Cr-Pt-Pd compound CrPt₂Pd (P4/mmm, no. 123), Mn on the Cr site (Mn_Cr), 1 in 8
functional: r2SCAN
a: 3.897 Å
cell parameter along the c axis: 3.885 Å
doped-site bond distance d_avg, averaged over the 12 nearest neighbours: 2.760 Å
per-atom volume change ΔV/V_0: 0.132 %

Mg₃Ni₅O₈ (magnesium nickel oxide) (R-3m, no. 166), Al on the Ni site (Al_Ni) (site 1 of 3), 1 in 10
functional: r2SCAN
remark: not the ground state
a: 5.931 Å
cell parameter along the c axis: 14.39 Å
doped-site bond distance d_avg, averaged over the 6 nearest neighbours: 1.937 Å
per-atom volume change ΔV/V_0: -0.425 %

Cu3In2 (P-3m1)
functional: r2SCAN
a: 4.227 Å
cell parameter along the c axis: 5.366 Å

η2-AlCu, In on the Cu site (In_Cu) (site 3 of 3), 1 in 15
functional: r2SCAN
a: 12.14 Å
lattice constant b: 4.094 Å
cell parameter along the c axis: 6.971 Å
doped-site bond distance d_avg, averaged over the 11 nearest neighbours: 2.742 Å
per-atom volume change ΔV/V_0: 3.681 %

Ca₂Mg₂CuP₃ (calcium magnesium copper phosphide) (P6₃/mmc, no. 194)
functional: r2SCAN
a: 4.141 Å
cell parameter along the c axis: 21.79 Å

W3MoS2Se4Te2 (P3m1), P substituting for Se (site 3 of 4), 1 in 12
functional: r2SCAN+D3(BJ)
a: 3.320 Å
cell parameter along the c axis: 26.07 Å
doped-site bond distance d_avg, averaged over the 3 nearest neighbours: 2.403 Å
per-atom volume change ΔV/V_0: -0.961 %

Cu3TaTe4 (P-43m), P substituting for Te, 1 in 16
functional: r2SCAN
a: 5.935 Å
doped-site bond distance d_avg, averaged over the 4 nearest neighbours: 2.318 Å
per-atom volume change ΔV/V_0: -1.318 %

CrMo₃C₂N₂ (P3m1, no. 156)
functional: r2SCAN
a: 2.833 Å
cell parameter along the c axis: 11.13 Å

Au-Cu compound AuCu₃ (P6₃/mmc, no. 194), Mn on the Cu site (Mn_Cu), 1 in 18
functional: r2SCAN
a: 5.303 Å
cell parameter along the c axis: 4.334 Å
doped-site bond distance d_avg, averaged over the 12 nearest neighbours: 2.667 Å
per-atom volume change ΔV/V_0: 1.106 %

Ca3HfPd4 (P4/mmm)
functional: r2SCAN
a: 3.414 Å
cell parameter along the c axis: 14.30 Å

TiIrCo4 (F-43m)
functional: r2SCAN
remark: doubtful
a: 6.625 Å

Ba₄BiSe₂ (barium bismuth selenide) (I4₁/amd, no. 141), P on the Se site (P_Se), 1 in 8
functional: r2SCAN
a: 10.65 Å
cell parameter along the c axis: 10.51 Å
doped-site bond distance d_avg, averaged over the 6 nearest neighbours: 3.203 Å
per-atom volume change ΔV/V_0: -0.009 %

Au₅BiS₄ (gold bismuth sulfide) (P-1, no. 2), As on the S site (As_S) (2-fold site), 1 in 12
functional: r2SCAN
a: 4.332 Å
lattice constant b: 7.763 Å
cell parameter along the c axis: 7.695 Å
doped-site bond distance d_avg, averaged over the 2 nearest neighbours: 2.399 Å
per-atom volume change ΔV/V_0: 1.868 %

lithium oxide (Fm-3m, no. 225), Sn on the Li site (Sn_Li), 3.12% Sn
functional: r2SCAN
a: 4.690 Å
doped-site bond distance d_avg, averaged over the 4 nearest neighbours: 2.352 Å
per-atom volume change ΔV/V_0: 7.892 %

TiAg3Zn12 (P4/mmm)
functional: r2SCAN
a: 4.020 Å
cell parameter along the c axis: 14.65 Å

Ti₂GeN (R-3m, no. 166)
functional: r2SCAN
a: 3.034 Å
cell parameter along the c axis: 19.49 Å